Calculated properties

When Zn2CdHg2Se2Te3 (space group P1) (Cm order with 46% unlike pairs) is calculated with r²SCAN0 (remark: doubtful: it includes the strain energy of another functional's geometry), the energy relative to the Cm ordering with 54% unlike pairs is 0.648 meV per atom.